(010) ordered PtGe₀.₅Si₀.₅ surface (space group Pmc2₁, no. 26), 12.2 Å film
functional: PET-OMat-S (machine-learned potential)
surface energy: 1.49 J/m²

Hg₂ZnCd₉S₁₂ (space group Cm, no. 8)
functional: PET-OMat-S (machine-learned potential)
shear modulus (Hill average): 17.95 GPa
Young's modulus (Hill average): 48.44 GPa
highest zone-centre vibration of the computed cell: 285.0 cm⁻¹
energy of mixing from Cd3ZnS4 and Cd3HgS4 in the Cm structure: -2.333 meV/atom
Poisson's ratio (Hill average): 0.349
longitudinal speed of sound in a polycrystal: 3.933 km/s

(001) rock-salt sodium hydride surface, 16.8 Å film
functional: r²SCAN
electron affinity: 0.58 eV

(112̄0) AuCoMg₄Li₂ surface (space group R3̄m, no. 166), 11.3 Å film
functional: WC
work function: 3.46 eV

(100) Ni₂Y₂Ge surface (space group Immm, no. 71), 6.1 Å film
functional: r2SCAN+rVV10
remark: doubtful: it includes the strain energy of another functional's geometry
surface energy: 1.65 J/m²

TcReAg₂O₈ (space group I4̄, no. 82), neutral Ag vacancy (site 1 of 2), 24-atom cell, from the pure elements
functional: r²SCAN
defect formation energy: 1.92 eV

PbGe₃SSe₃ (space group Pm, no. 6)
functional: GGA-PBE
remark: doubtful: it includes the strain energy of another functional's geometry
energy of formation: -0.29 eV per atom

(100) ordered W₀.₅Mo₀.₅GeSi surface (space group C2/m, no. 12), 4.0 Å film
functional: optB86b-vdW
remark: doubtful: it includes the strain energy of another functional's geometry
surface energy: 1.95 J/m²